compound; case; method; remark; Bader charge on the reacting Ga in the TS [e]; Bader charge on the reacting N in the TS [e]; Bader charge on the reacting Br in the TS [e]; Bader charge on the reacting H in the TS [e]
GaN(10-10) surface with one terminal Ga-F bond per top-layer Ga and one terminal N-H bond per top-layer N; etch step *NH + HBr(g) → Br (on 1 Ga) + *NH-H (HBr splitting its H-Br bond), 0.99 nm² supercell; r²SCAN+rVV10; charges from the smooth valence density; 1.75; -1.56; -0.48; 0.40